We ran HSE06 on r²SCAN geometries on an O atom (bonded to 3 In and 1 Ga; 2.49 Å from the defect) at an O vacancy (charge +2; the missing O was bonded to 4 In; nearest metals In at 1.8 Å, In at 2.3 Å, In at 2.5 Å, In at 2.8 Å and Ga at 3.5 Å) in amorphous In-Ga oxide (In:Ga = 2:1) (remark: such values missed their lab check; a learned potential made the glass; includes a lasting rearrangement of the glass) and found that its C_Q(¹⁷O) is 3.15 MHz.
We ran HSE06 on r²SCAN geometries on an O atom (bonded to 2 In, 1 Ga and 1 Zn at 1.96 to 2.28 Å) in amorphous In-Ga-Zn-O (In:Ga:Zn = 3:1:1) (sample 8, generated by quenching, no defect introduced) (remark: such values missed their lab check; a learned potential made the glass) and found that its C_Q(¹⁷O) is -1.28 MHz.
When an O atom (bonded to 3 Ga; 3.43 Å from the defect) at an O vacancy holding two H (charge +2; as one H on metal and a hydroxyl; the missing O was bonded to 3 Ga; nearest metals Ga at 1.9 Å, Ga at 2.3 Å, Ga at 2.5 Å, Ga at 2.7 Å and Ga at 2.9 Å) in amorphous Ga2O3 is calculated with HSE06 on r²SCAN geometries (remark: such values missed their lab check; a learned potential made the glass), the C_Q(¹⁷O) is 5.49 MHz.
We ran r2SCAN on an O atom (bonded to 2 Ga and 1 Zn; 2.67 Å from the defect) at an O vacancy (charge 0; the missing O was bonded to 1 Ga and 3 Zn; nearest metals Zn at 1.5 Å, Zn at 1.6 Å, Zn at 1.9 Å, Ga at 1.9 Å and Zn at 3.7 Å) in gallium zinc oxide (amorphous, 1 Ga per 1 Zn) (remark: such values missed their lab check; a learned potential made the glass) and found that its C_Q(¹⁷O) is 4.91 MHz and its EFG asymmetry parameter η is 0.22.
We ran r2SCAN on an O atom (bonded to 3 Ga; 2.57 Å from the defect) at an O vacancy holding two H (charge 0; as two H on metals; the missing O was bonded to 3 Ga; nearest metals Ga at 2.0 Å, Ga at 2.1 Å, Ga at 2.5 Å, Ga at 3.4 Å and In at 3.5 Å) in indium gallium oxide (amorphous, 1 In per 5 Ga) (remark: such values missed their lab check; a learned potential made the glass) and found that its C_Q(¹⁷O) is 5.56 MHz and its EFG asymmetry parameter η is 0.27.
We ran HSE06 on r²SCAN geometries on an O atom (bonded to 1 In and 3 Zn at 1.96 to 2.16 Å) in amorphous In-Zn oxide (In:Zn = 1:2) (defect-free, quenched sample 5) (remark: such values missed their lab check; a learned potential made the glass) and found that its C_Q(¹⁷O) is 0.84 MHz.
We ran LAK on r²SCAN geometries on an O atom (bonded to 3 In; to 3 In and 1 Zn without the defect; 1.89 Å from the defect) at an O vacancy (charge +2; the missing O was bonded to 4 In; nearest metals In at 2.4 Å, In at 2.5 Å, In at 2.5 Å, In at 2.7 Å and Zn at 3.5 Å) in indium zinc oxide (amorphous, 2 In per 1 Zn) (remark: such values missed their lab check; a learned potential made the glass; the sign means little, as η is near 1) and found that its C_Q(¹⁷O) is -4.43 MHz.
When an O atom (bonded to 2 In and 1 Ga; 2.86 Å from the defect) at interstitial H (charge +1; as a hydroxyl; nearest metals In at 2.4 Å, In at 2.6 Å, In at 2.7 Å, Ga at 2.8 Å and Ga at 2.8 Å) in amorphous In-Ga-Zn-O (In:Ga:Zn = 4:1:1) is calculated with r2SCAN (remark: such values missed their lab check; a learned potential made the glass; includes a lasting rearrangement of the glass), the C_Q(¹⁷O) is 4.29 MHz and the EFG asymmetry parameter η is 0.15.